- Ni4B3 [C2/c]: RPBE electronic DOS in a window of about ±0.4 eV centered on the Fermi energy 0.448 states/eV per atom
- MnAl4 [Im-3m], in the unit cell of MnGa4: DFT (PBE) electronic DOS in a window of about ±0.4 eV centered on the Fermi energy 0.456 states/eV per atom, largest local magnetic moment (spin contribution) 0.856 μB
- TiP [P63/mmc]: DFT (PBEsol) electronic DOS in a window of about ±0.4 eV centered on the Fermi energy 0.843 states/eV per atom, spin polarization near the Fermi level 3.04 %, largest local magnetic moment (spin contribution) 0.126 μB
- ordered PtGe0.375Si0.625 [Pm]: DFT (PBEsol) electronic DOS in a window of about ±0.4 eV centered on the Fermi energy 0.273 states/eV per atom
- ScB2P3 [Cmcm]: DFT (LDA) electronic DOS in a window of about ±0.4 eV centered on the Fermi energy 0.312 states/eV per atom
- Ru2Co2NiSi10 [R3m], +1.5% uniaxial strain along [0001], other dimensions held: DFT (PBE) electronic DOS in a window of about ±0.4 eV centered on the Fermi energy 0.361 states/eV per atom, elastic strain energy 2.709 meV atom⁻¹, uniaxial stress (tension positive) 4.224 GPa
- Be12Co [I4/mmm], biaxially strained by -1.5% in the (001) plane, cell otherwise fixed: DFT (PBE) electronic DOS in a window of about ±0.4 eV centered on the Fermi energy 0.165 states/eV per atom
- VCoNiSi3 [R3m], +1.2% [0001] uniaxial strain: DFT (PBEsol) electronic DOS in a window of about ±0.4 eV centered on the Fermi energy 0.533 states/eV per atom, elastic strain energy 1.615 meV atom⁻¹, uniaxial stress (tension positive) 3.222 GPa
- WZrS3Se [P3m1], in the unit cell of WMoS3Se: DFT (LDA) electronic DOS in a window of about ±0.4 eV centered on the Fermi energy 0.371 states/eV per atom
- Mn5Si3-type Zr5Si3 [P63/mcm]: LAK electronic DOS in a window of about ±0.4 eV centered on the Fermi energy 0.445 states/eV per atom
- La2BiSb3 [Aem2], -3% (001) biaxial strain: DFT (PBEsol) (remark: doubtful) electronic DOS in a window of about ±0.4 eV centered on the Fermi energy 0.437 states/eV per atom, elastic strain energy 21.23 meV atom⁻¹
- ordered WHfS3.5Se0.5 [Pm], in the unit cell of W2Mo2S7Se: PBE+D3(BJ) electronic DOS in a window of about ±0.4 eV centered on the Fermi energy 0.520 states/eV per atom
- W3Mo [C2/m], Immm order: SCAN electronic DOS in a window of about ±0.4 eV centered on the Fermi energy 0.473 states/eV per atom
- Pt4Na7Sb [R3m], in the unit cell of Pt4Bi7Sb: revTPSS electronic DOS in a window of about ±0.4 eV centered on the Fermi energy 0.317 states/eV per atom
- Ti2Ta2NbVC6 [Amm2], -4.5% [001] uniaxial strain: DFT (LDA) electronic DOS in a window of about ±0.4 eV centered on the Fermi energy 0.391 states/eV per atom
- WZr7N8 [P-3m1]: RPBE electronic DOS in a window of about ±0.4 eV centered on the Fermi energy 0.452 states/eV per atom